First-principles data

Task: estimate the r2SCAN result for N on Si's site next to N on Si's site in diamond cubic Si (Fd-3m) (charge 0, D3d symmetry, local vibrational mode: the highest of 2, shared by the defect's N and N, 2-fold degenerate).
Answer: kinetic energy fraction of the mode localized on the 5th largest contributor of the 6 Si neighbors at 1.83 Å from the defect N 0.03 and kinetic energy fraction of the mode localized on the 6th largest contributor of the 6 Si neighbors at 1.83 Å from the defect N 0.03

Q: What does r2SCAN give for the Si(Ga)–N(i) pair in gallium nitride (charge 0, Cs symmetry, local vibrational mode: the 9th highest of 11, in a phonon gap)?
A: The mode kinetic energy fraction on the defect Si is 0.35, the mode kinetic energy fraction on N at 1.79 Å from the defect Si atom (higher value of 2 such neighbors) is 0.09, the mode kinetic energy fraction on N at 1.77 Å from the defect's Si is 0.09, the kinetic energy fraction of the mode localized on a Ga neighbor at 1.86 Å from the defect N is 0.06, the mode kinetic energy fraction on the defect N is 0.06 and the fraction of the mode's kinetic energy on an N atom 1.79 Å from the defect's Si (smaller fraction of 2 such atoms) is 0.06.

Q: What does r2SCAN give for the C(Si)–Sn(Si) pair in α-quartz silica (charge +1, C1 symmetry, local vibrational mode: the 2nd highest of 2)?
A: The mode kinetic energy fraction on the defect C is 0.65, the mode kinetic energy fraction on O at 1.28 Å from the defect's C is 0.12, the mode kinetic energy fraction on O at 1.29 Å from the defect's C is 0.12, the mode kinetic energy fraction on O at 1.27 Å from the defect's C is 0.07 and the polar angle θ of the displacement relative to c (defect C) is 64 °.

Task: estimate the r2SCAN result for the Be(Si)–H(i) pair in 4H-silicon carbide (4H polytype, charge -1, nearly C3v symmetry, local vibrational mode: the 4th highest of 4, in a phonon gap).
Answer: mode kinetic energy fraction on the defect H 0.11, mode kinetic energy fraction on the defect Be 0.07, fraction of the mode's kinetic energy on a nearby Si atom 0.07, mode KE fraction on one C at 1.79 Å from defect Be (higher of 2 values) 0.07, kinetic energy fraction of the mode localized on a C neighbor at 1.07 Å from the defect H 0.03 and kinetic energy fraction of the mode localized on a C neighbor at 1.80 Å from the defect Be 0.03

Q: What does r2SCAN give for the Si(Hf)–Sn(Hf) pair in monoclinic hafnium oxide (charge +1, C1 symmetry, local vibrational mode: the 2nd highest of 3)?
A: The mode kinetic energy fraction on O at 1.66 Å from the defect Si atom (higher value of 2 such neighbors) is 0.41, the mode kinetic energy fraction on the defect Si is 0.29, the mode kinetic energy fraction on O at 1.64 Å from the defect's Si is 0.12, the mode kinetic energy fraction on O at 1.68 Å from the defect's Si is 0.06 and the fraction of the mode's kinetic energy on an O atom 1.66 Å from the defect's Si (smaller fraction of 2 such atoms) is 0.05.

Q: What does r2SCAN give for the B(Si)–Si(N) pair in beta-silicon nitride (charge +2, C1 symmetry, local vibrational mode: the 2nd highest of 2, in a phonon gap) (remark: may lie within the host's longitudinal optical band)?
A: The fraction of the mode's kinetic energy on a nearby N atom is 0.29, the mode kinetic energy fraction on N at 1.57 Å from the defect's B is 0.16, the mode kinetic energy fraction on the defect B is 0.11, the mode kinetic energy fraction on N at 1.47 Å from the defect's B is 0.06 and the mode kinetic energy fraction on N at 1.44 Å from the defect's B is 0.04.

Q: What does r2SCAN give for the C(Al)–C(O) pair in alpha-alumina (R-3c, #167) (charge +3, C1 symmetry, local vibrational mode: the 2nd highest of 4, mainly a stretch of O-C) (remark: the structure may be metastable in r2SCAN)?
A: The mode kinetic energy fraction on the defect C with the shorter nearest-neighbor C–O distance is 0.71, the mode kinetic energy fraction on O at 1.38 Å from the defect's C is 0.15, the mode kinetic energy fraction on O at 1.42 Å from the defect's C is 0.02 and the inclination to the crystallographic c axis of the motion of whichever defect C is nearer to its closest O is 82 °.